compound  space group  functional  result
tetragonal Rb2NaEuF6 (rubidium sodium europium fluoride)  I4/m, No. 87  r2SCAN shifted to the HSE06 gap  ordinary index n_o at 589 nm (E ⊥ c) 1.41; refractive index along the c axis at 589 nm 1.40
monoclinic BiTeO4  Cc, No. 9  r2SCAN shifted to the HSE06 gap  refractive index along the b axis at 589 nm 2.28; n at 589 nm along the indicatrix axis 3° from the crystallographic c axis 2.28; 589 nm index of refraction with vibration direction approximately normal to (100) 2.39
triclinic C19H13BrO  P-1, No. 2  r2SCAN+rVV10 shifted to the HSE06 gap  principal refractive index at 589 nm approximately along b* 1.66; real part of the refractive index at 589 nm with the electric field 12° off the a axis 1.98; n at 589 nm along the indicatrix axis 16° from the crystallographic c axis 2.52
monoclinic Tl2PbIn2Br6 (thallium lead indium bromide)  C2/m, No. 12  r2SCAN+rVV10 shifted to the HSE06 gap  n at 589 nm along the indicatrix axis 24° from the crystallographic c axis 2.40; refractive index along the b axis at 589 nm 2.40; real part of the refractive index at 589 nm with the electric field 39° off the a axis 2.49
monoclinic Cs6H2ClF3  C2/m, No. 12  r2SCAN+rVV10 shifted to the HSE06 gap  real part of the refractive index at 589 nm with the electric field 48° off the a axis 1.62; refractive index along the b axis at 589 nm 1.62; n at 589 nm along the indicatrix axis 33° from the crystallographic c axis 1.63
C20H39N5O7  P1  r2SCAN+rVV10 shifted to the HSE06 gap  n at 589 nm along the indicatrix axis 28° from the crystallographic c axis 1.58; real part of the refractive index at 589 nm with the electric field 40° off the a axis 1.61; n (λ = 589 nm, E at 33° to b) 1.67
Cs2NaTlAs2  Ibam  r2SCAN+rVV10 shifted to the HSE06 gap  refractive index n_a at 589 nm 3.50; refractive index along the b axis at 589 nm 3.54; refractive index along the c axis at 589 nm 3.90
monoclinic BaYAgTe3 (barium yttrium silver telluride)  P21/m, No. 11  r2SCAN+rVV10 shifted to the HSE06 gap  n at 589 nm along the indicatrix axis 37° from the crystallographic c axis 3.04; refractive index along the b axis at 589 nm 3.13; real part of the refractive index at 589 nm with the electric field 52° off the a axis 3.16